Q: What does r²SCAN+rVV10 with HSE06 band edges give for Nd on Ga's site in GaPoBr in P21/c (remark: 4f levels left out)?
A: The donor level (+/0) above E_v is 0.22 eV and the donor level (+/0) below E_c is 1.98 eV.

Task: estimate the r²SCAN with HSE06 band edges result for barium replacing gallium in zincblende gallium arsenide in F4̄3m.
Answer: donor level (+/0) above E_v 0.28 eV, donor level (+/0) below E_c 1.07 eV, acceptor level (0/-) above E_v 0.62 eV and acceptor level (0/-) below E_c 0.73 eV

Task: estimate the r²SCAN+rVV10 with HSE06 band edges result for lithium replacing strontium in NaCl-type strontium telluride (remark: further charges may be stable).
Answer: acceptor level (0/-) above E_v 0.31 eV and acceptor level (0/-) below E_c 2.14 eV

Q: What does hybrid DFT (HSE06) give for a native lanthanum interstitial in La₄N₂Se₃ in C2/c (remark: further charges may be stable)?
A: The triple donor level (3+/2+) above E_v is 1.91 eV, the triple donor level (3+/2+) below E_c is 0.48 eV, the transition level (2+/0) above E_v is 2.31 eV and the transition level (2+/0) below E_c is 0.08 eV.

Task: estimate the hybrid DFT (HSE06) result for nitrogen replacing oxygen in strontium peroxide (SrO₂) in Pnma (Wyckoff site 4c, atomic coordinates 0.37, 0.25, 0.57).
Answer: donor level (+/0) above E_v 0.65 eV, donor level (+/0) below E_c 3.60 eV, acceptor level (0/-) above E_v 3.31 eV and acceptor level (0/-) below E_c 0.95 eV

Task: estimate the hybrid DFT (HSE06) result for zirconium replacing scandium in AgScS₂ in P3̄m1 (remark: further charges may be stable).
Answer: donor level (+/0) above E_v 1.90 eV and donor level (+/0) below E_c 0.04 eV

Task: estimate the hybrid DFT (HSE06) result for tin replacing bismuth in bismuth oxyselenide (Bi₂O₂Se) in C2/c.
Answer: transition level (+/-) above E_v 1.19 eV and transition level (+/-) below E_c 0.42 eV

Task: estimate the DD-RSH-CAM result for carbon replacing oxygen in pyrite-type magnesium peroxide.
Answer: double donor level (2+/+) above E_v 1.93 eV and double donor level (2+/+) below E_c 7.35 eV

Task: estimate the hybrid DFT (HSE06) result for beryllium replacing boron in calcium tetraborate (CaB₄O₇) in Pmn2₁ (Wyck. 4b, frac. coords. 0.25 0.82 0.02) (remark: further charges may be stable).
Answer: acceptor level (0/-) above E_v 0.96 eV and acceptor level (0/-) below E_c 7.63 eV

Task: estimate the r²SCAN with HSE06 band edges result for a vacancy on the oxygen sublattice in HfSnSi₂O₇ in C2 (Wyckoff site 4c, atomic coordinates 0.14, 0.19, 0.26).
Answer: transition level (2+/0) above E_v 1.91 eV, transition level (2+/0) below E_c 2.26 eV, acceptor level (0/-) above E_v 2.48 eV, acceptor level (0/-) below E_c 1.68 eV, double acceptor level (-/2-) above E_v 3.85 eV and double acceptor level (-/2-) below E_c 0.31 eV

Task: estimate the hybrid DFT (HSE06) result for a vacancy on the chlorine sublattice in Cs₂NaErCl₆ in Fm3̄m (remark: 4f levels left out).
Answer: donor level (+/0) above E_v 5.09 eV, donor level (+/0) below E_c 1.62 eV, acceptor level (0/-) above E_v 5.97 eV and acceptor level (0/-) below E_c 0.74 eV

Task: estimate the r²SCAN with HSE06 band edges result for sulfur replacing oxygen in hexagonal lithium peroxide (remark: further charges may be stable).
Answer: double donor level (2+/+) above E_v 0.20 eV, double donor level (2+/+) below E_c 4.24 eV, donor level (+/0) above E_v 1.27 eV and donor level (+/0) below E_c 3.17 eV

Q: What does hybrid DFT (HSE06) give for magnesium replacing sodium in K₅Na₃Mo₄O₁₆ in P1 (site at 0.7 0.36 0.08, multiplicity 1, Wyckoff letter a) (remark: further charges may be stable)?
A: The donor level (+/0) above E_v is 5.15 eV and the donor level (+/0) below E_c is 0.73 eV.

Task: estimate the r²SCAN with HSE06 band edges result for interstitial O in HfSnO4 in Cmmm (remark: further charges may be stable).
Answer: transition level (0/2-) above E_v 2.61 eV and transition level (0/2-) below E_c 1.51 eV

Task: estimate the r²SCAN+rVV10 with HSE06 band edges result for a vacancy on the oxygen sublattice in C₂H₆O₂ in P2₁2₁2₁ (site at 0.01 0.65 0.89, multiplicity 4, Wyckoff letter a) (remark: Its formation energy is below zero at every Fermi level, so either the crystal takes up this defect in bulk, or a competing phase that would limit it isn't listed).
Answer: transition level (2+/0) above E_v 1.48 eV, transition level (2+/0) below E_c 5.95 eV, acceptor level (0/-) above E_v 7.16 eV and acceptor level (0/-) below E_c 0.28 eV

Task: estimate the hybrid DFT (HSE06) result for aluminum replacing hafnium in hafnium tetraiodide (HfI₄) in C2/c.
Answer: donor level (+/0) above E_v 0.29 eV, donor level (+/0) below E_c 2.57 eV, acceptor level (0/-) above E_v 0.91 eV and acceptor level (0/-) below E_c 1.95 eV

Q: What does PBE0 give for a vacancy of Be next to a vacancy of Be in wurtzite BeO in P63mc (remark: v_Be–v_Be can rearrange into a lower defect)?
A: The acceptor level (0/-) above E_v is 2.21 eV and the double acceptor level (-/2-) above E_v is 2.80 eV.

Q: What does r²SCAN with HSE06 band edges give for praseodymium replacing strontium in double perovskite Sr₂InTaO₆ (remark: 4f levels left out)?
A: The donor level (+/0) above E_v is 5.08 eV and the donor level (+/0) below E_c is 0.77 eV.

Q: What does r²SCAN with HSE06 band edges give for cobalt replacing zinc in ZnP₂S₆ in C2/c (remark: further charges may be stable)?
A: The donor level (+/0) above E_v is 0.45 eV, the donor level (+/0) below E_c is 2.59 eV, the acceptor level (0/-) above E_v is 2.15 eV, the acceptor level (0/-) below E_c is 0.89 eV, the transition level (-/3-) above E_v is 2.32 eV and the transition level (-/3-) below E_c is 0.73 eV.

Task: estimate the hybrid DFT (HSE06) result for thulium replacing copper in Cu₂HfTe₂S in C2/m (Wyckoff position 4i (0.05, 0, 0.14)) (remark: 4f levels left out).
Answer: double donor level (2+/+) above E_v 0.29 eV, double donor level (2+/+) below E_c 0.11 eV, donor level (+/0) above E_v 0.38 eV and donor level (+/0) below E_c 0.03 eV

Task: estimate the r²SCAN with HSE06 band edges result for O vacancy in La(CO3)F in P-62m (site 3g at 0.42 0 0.5) (remark: The perfect crystal gains by a distortion that a defect or a carrier set off in another calculation, so it is probably unstable at 0 K, and these numbers are for the undistorted form).
Answer: double donor level (2+/+) above E_v 2.58 eV, double donor level (2+/+) below E_c 4.25 eV, donor level (+/0) above E_v 2.77 eV, donor level (+/0) below E_c 4.06 eV, acceptor level (0/-) above E_v 5.58 eV and acceptor level (0/-) below E_c 1.26 eV

Task: estimate the hybrid DFT (HSE06) result for interstitial H in half-Heusler YPdSb in F-43m.
Answer: acceptor level (0/-) above E_v 0.01 eV and acceptor level (0/-) below E_c 0.42 eV

Q: What does DFT (r2SCAN) give for a niobium–silicon defect pair (Nb_Hf–Si_Hf) in baddeleyite-type hafnium oxide?
A: The double donor level (2+/+) above E_v is -0.13 eV, the donor level (+/0) above E_v is 3.44 eV, the acceptor level (0/-) above E_v is 3.64 eV, the double acceptor level (-/2-) above E_v is 4.07 eV and the triple acceptor level (2-/3-) above E_v is 4.52 eV.

Task: estimate the r²SCAN+rVV10 with HSE06 band edges result for F on Te's site in CuInTe2 in I-42d.
Answer: transition level (+/-) above E_v 0.60 eV and transition level (+/-) below E_c 0.42 eV

Q: What does hybrid DFT (HSE06) give for iron replacing bismuth in LaBiO₄ in C2/c (remark: further charges may be stable)?
A: The transition level (2+/0) above E_v is 1.30 eV, the transition level (2+/0) below E_c is 1.16 eV, the transition level (0/3-) above E_v is 2.28 eV and the transition level (0/3-) below E_c is 0.17 eV.

Q: What does DFT (r2SCAN) give for C on O's site next to Zr on Al's site in α-Al2O3 in R-3c (remark: C_O–Zr_Al(+7) has rearranged away from the named sites; C_O–Zr_Al(+7) may not be converged; C_O–Zr_Al(+5) may not be converged; the host may rearrange around C_O–Zr_Al(+5); the host may rearrange around C_O–Zr_Al(+7))?
A: The transition level (7+/5+) above E_v is -0.56 eV.

Q: What does r²SCAN with HSE06 band edges give for nitrogen replacing selenium in sphalerite zinc selenide?
A: The acceptor level (0/-) above E_v is 0.11 eV and the acceptor level (0/-) below E_c is 2.31 eV.
Experimentally, ZnSe (F-43m) has a defect level above the valence band of 92 meV (for N, acceptor, approximate) and a defect level above the valence band of 110 meV (for N, acceptor).

Task: estimate the hybrid DFT (HSE06) result for fluorine replacing oxygen in scheelite-type dysprosium niobate (remark: 4f levels left out).
Answer: donor level (+/0) above E_v 3.98 eV and donor level (+/0) below E_c 1.48 eV

Q: What does hybrid DFT (HSE06) give for potassium in an interstitial position in silicon-I?
A: The donor level (+/0) above E_v is 1.12 eV and the donor level (+/0) below E_c is 0.03 eV.
When Si (Fd-3m) is measured, the defect level below the conduction band is 0.1 eV (for K, donor, interstitial, implanted, annealed 670 C) and the defect level below the conduction band is 0.04 eV (for K, donor, interstitial, implanted, annealed 720 C).

Q: What does r²SCAN+rVV10 with HSE06 band edges give for hydrogen in an interstitial position in ZnSnSbAs in Cc (remark: further charges may be stable)?
A: The transition level (+/-) above E_v is 0.43 eV and the transition level (+/-) below E_c is 0.08 eV.

Q: What does DD-RSH-CAM give for a native gallium interstitial in Ga₄SnO₇ in Pmn2₁ (remark: further charges may be stable)?
A: The triple donor level (3+/2+) above E_v is 2.15 eV, the triple donor level (3+/2+) below E_c is 3.02 eV, the double donor level (2+/+) above E_v is 3.47 eV and the double donor level (2+/+) below E_c is 1.70 eV.

Q: What does hybrid DFT (HSE06) give for P vacancy in In7AlP8 in F-43m (site 16e at 0.88 0.88 0.88) (remark: further charges may be stable)?
A: The transition level (3+/+) above E_v is 0.12 eV, the transition level (3+/+) below E_c is 1.58 eV, the transition level (+/-) above E_v is 1.18 eV and the transition level (+/-) below E_c is 0.51 eV.